DFT results

We ran HSE06 on SrCa2Hf2O7 in Cmc21 and found that its net magnetic moment μ is 0.0 Bohr magnetons per atom.